Simulation summary

| compound | symmetry | system | method | remark | result |
|---|---|---|---|---|---|
| Be3SiB2 | P42/nmc | - | HSE06 | - | calculated band gap 0.35 eV |
| V2CuS4 | #164 | no spin | r2SCAN | - | energy of formation -0.82 eV per atom |
| Pd3FeGe4 | #6 | - | PBEsol | - | shear modulus 60 GPa; Young's modulus 158 GPa |
| Cu5InTe4 | Cm | - | r2SCAN+rVV10 | - | net moment 0.00 μB per atom |
| Mo2SrO4 | #2 | - | r2SCAN | - | energy of formation -2.31 eV per atom |
| ZnIrMoS4 | Imm2 | - | r2SCAN | - | net moment 0.00 μB per atom |
| Al2CoCr (102) | #123 | - | r2SCAN | - | work function 4.65 eV |
| GaSiO5B | #14 | - | r2SCAN | - | energy of formation -2.51 eV per atom |
| Cr4NiMgS8 | #119 | - | r2SCAN | - | net moment 0.71 μB per atom |
| MoFeNaO5 | #15 | - | r2SCAN | - | density 4.03 g/cm³; energy above competing phases 76 meV/atom; cohesive energy 5.16 eV/atom |
| MnTc2B | #63 | - | r2SCAN | - | density 9.18 g/cm³; energy above competing phases -11 meV/atom; cohesive energy 5.78 eV/atom; states at Fermi level 0.50 per eV per atom |
| RuMnTc3V3 (10-11) | #166 | - | r2SCAN+rVV10 | - | surface energy 3.31 J/m² |
| La2Ge2VN5 | #113 | - | r2SCAN | - | net moment 0.00 μB per atom |
| NaAgXeO2 | P21/c | - | r2SCAN | - | energy of formation -0.58 eV per atom |
| ScMgNi5 | P1 | - | r2SCAN | the magnetic order is undecided | largest atomic moment 0.35 μB; magnetisation 0.14 T; size of the spin polarisation at Fermi level 39 %; lead of parallel spins over the best other order 1 meV per magnetic atom |
| Ti3Zn2O8 | #143 | - | DD-RSH-CAM with spin-orbit coupling | - | calculated band gap 6.94 eV |